Simulation summary

According to r²SCAN, interstitial H atom in the vicinity of the a-Y2O3/a-SiO2 interface (1.3 Å from interface 1 in a-SiO2, bonded to 1 O for q = +1 and to 1 Si for q = -1) (remark: one site in one model; one charge is only metastable; the same calculation in HSE06 missed its lab check) has a (+1/0) charge transition level above the a-Y2O3 VBM of 4.65 eV.